DFT results

We ran r2SCAN on Hf4BN2 (space group Cmcm) and found that its a-axis length is 3.274 Å, its length of lattice vector b is 10.56 Å and its lattice constant c is 11.01 Å.